With LDA, we obtain for Pca2₁ ZrO2 with 3.12% Be on cation sites, compensated by vacancies on 1.56% of O sites (ε = 0% (biaxial), (111) film, Zr31BeO63 SQS supercell, uniform P reversal, oxygen moving across the cation planes via a Pbcm structure) (remark: not checked against measurements) an energy barrier for polarization reversal of 139.7 meV per formula unit, a relative energy of the reversed state (initial state = 0, dopants not redistributed) of 10.5 meV per formula unit and a spontaneous polarization Ps (half the switched charge along c) of 70.8 μC/cm2.
Calculations on the point defect Ba_Nb in B-niobium pentoxide with r2SCAN with HSE06 band edges yield a ZPL (e⁻ capture at q = 0) of 2.26 eV, a relaxation energy for electron capture in charge state 0 of 1.12 eV, an avg. phonon energy (e⁻ capture at q = 0) of 81 meV, a lower bound on the HR factor for electron capture at charge 0 of 13.9, a classical NMP barrier (e⁻ capture, initial charge state 0) of 0.29 eV and an emission FWHM at 300 K for electron capture in charge state 0 of 0.74 eV.